a photodiode's simulation (drift-diffusion, with HSE06's gap and AMSET on r²SCAN's bands) gives baddeleyite-type ScOF (wavelength: 160, thickness: 2000, diameter: 50, bias: 3, gap: HSE06, bands: semilocal) a QE at 160 nm of 100 %.